Crystal	Symmetry	System	Functional	Remark	Result
LaAlSn2	P-3m1	on the lattice of LaAlGe2	HSE06	-	DOS within ~0.2 eV of E_F 0.369 states/eV per atom
Mg2YSi2	P4/mmm	-1.6% equibiaxial strain in (001)	mBEEF	-	DOS within ~0.2 eV of E_F 0.293 states/eV per atom; E_strain 6.066 meV/atom; average in-plane stress (tensile positive) -3.020 GPa
BaWAs3	C2/m	-	TM	-	DOS within ~0.2 eV of E_F 0.393 states/eV per atom
TiCuZnAl	F-43m	on the lattice of TiPdZnAl	PBEsol	-	DOS within ~0.2 eV of E_F 0.586 states/eV per atom; mean carrier speed at the Fermi energy 3.113 10⁵ m/s; direction-averaged Drude plasma frequency 3.701 eV; ⟨ρλ⟩ (orientational average) 15.53 10⁻¹⁶ Ω m²
Heusler LuAu2In	-	-	TM	-	DOS within ~0.2 eV of E_F 0.401 states/eV per atom; mean carrier speed at the Fermi energy 8.617 10⁵ m/s
ZrGaSe	P4/nmm	-	SCAN	-	DOS within ~0.2 eV of E_F 0.496 states/eV per atom
PtCo2Pd	P4mm	-	AM05+SOC	-	DOS within ~0.2 eV of E_F 1.031 states/eV per atom; largest on-site spin moment 1.817 Bohr magnetons; largest absolute orbital contribution to an atom's magnetic moment 0.077 Bohr magnetons
Cd2PtAg	Pmmm	with the lattice vectors of Mg2PtAg	optB88-vdW	-	DOS within ~0.2 eV of E_F 0.315 states/eV per atom; mean carrier speed at the Fermi energy 9.556 10⁵ m/s
Pb4SiGe3	R3m	-	r2SCAN	-	DOS within ~0.2 eV of E_F 0.362 states/eV per atom
MgAg2SbS4	I-42m	on the lattice of MgCu2SbS4	PBEsol	-	DOS within ~0.2 eV of E_F 0.330 states/eV per atom
MgAu5	P-62m	-	vdW-DF3-opt1	-	DOS within ~0.2 eV of E_F 0.276 states/eV per atom
Hf2B	R-3m	-	vdW-DF3-opt2	-	DOS within ~0.2 eV of E_F 0.534 states/eV per atom
Au2AgSn3In2	P-4m2	-	PBEsol	-	DOS within ~0.2 eV of E_F 0.414 states/eV per atom
TiPtAuZn	I-4m2	-	HISS+SOC	-	DOS within ~0.2 eV of E_F 0.469 states/eV per atom; mean carrier speed at the Fermi energy 5.757 10⁵ m/s
Sr3CdIn2	P4/mmm	-	r²SCAN+D4	-	DOS within ~0.2 eV of E_F 0.581 states/eV per atom
A15 Ti3Pd	-	-	LDA	-	DOS within ~0.2 eV of E_F 1.283 states/eV per atom
Ga3N2As	P3m1	-	MS2	-	DOS within ~0.2 eV of E_F 0.105 states/eV per atom
Y4SnN2S	P-6m2	-	HSE06	-	DOS within ~0.2 eV of E_F 0.265 states/eV per atom
Hf2SSe2Te	P3m1	+1.5% uniaxial strain along [11-20], other dimensions held	HSE06+D3(BJ)	-	DOS within ~0.2 eV of E_F 0.122 states/eV per atom; E_strain 2.032 meV/atom; uniaxial stress (tension positive) 1.715 GPa
Nb2V3Al	R-3m	-2.4% equibiaxial strain in (11-20)	r²SCAN-L	-	DOS within ~0.2 eV of E_F 1.060 states/eV per atom
RbCrSe2	I-4m2	-	HSE06	-	DOS within ~0.2 eV of E_F 0.238 states/eV per atom; electron spin polarization in an energy window around E_F 100 %; largest on-site spin moment 3.267 Bohr magnetons
HfTiSn	I4mm	-	optB88-vdW	-	DOS within ~0.2 eV of E_F 0.918 states/eV per atom; mean carrier speed at the Fermi energy 2.192 10⁵ m/s
ScCuIn	P6_3/mmc	-	LDA	-	DOS within ~0.2 eV of E_F 0.716 states/eV per atom
MgTiPdIn	P4mm	with the lattice vectors of MgTiCuIn	HSEsol	-	DOS within ~0.2 eV of E_F 0.506 states/eV per atom; mean carrier speed at the Fermi energy 4.955 10⁵ m/s
Hf2SnS4TeSe	Cm	applied [100]–[010] shear of +3.38%	rev-vdW-DF2	-	DOS within ~0.2 eV of E_F 0.237 states/eV per atom; E_strain 0.957 meV/atom; shear stress σ_s 0.357 GPa
Sc2Mn3Ir	R-3m	-	HSE06	doubtful: it relaxed to a cell whose proportions differ from the given one's by over 8%	DOS within ~0.2 eV of E_F 0.722 states/eV per atom; electron spin polarization in an energy window around E_F -40.83 %; single-crystal elastic constant C11 53.25 GPa; single-crystal elastic constant C12 90.04 GPa; single-crystal elastic constant C13 77.13 GPa; single-crystal elastic constant C33 94.55 GPa
ZrZnBi	I4/mmm	-	r2SCAN	-	DOS within ~0.2 eV of E_F 0.479 states/eV per atom
Zr2ZnAl3	R-3m	-	AM05	-	DOS within ~0.2 eV of E_F 0.496 states/eV per atom
NiCu2	P-3m1	-	r²SCAN+rVV10	-	DOS within ~0.2 eV of E_F 0.568 states/eV per atom; mean carrier speed at the Fermi energy 4.965 10⁵ m/s; direction-averaged Drude plasma frequency 6.180 eV; ω_p (basal plane) 6.326 eV; unscreened plasma frequency along c 5.878 eV; ⟨ρλ⟩ (orientational average) 7.104 10⁻¹⁶ Ω m²
Ti2Pd2Zn2InAl	P-4m2	-	BEEF-vdW	-	DOS within ~0.2 eV of E_F 0.532 states/eV per atom
Al5Sn	Cmmm	-	HSE06	-	DOS within ~0.2 eV of E_F 0.393 states/eV per atom
Hf2N	P-3m1	-	optPBE-vdW	-	DOS within ~0.2 eV of E_F 0.789 states/eV per atom; mean carrier speed at the Fermi energy 3.079 10⁵ m/s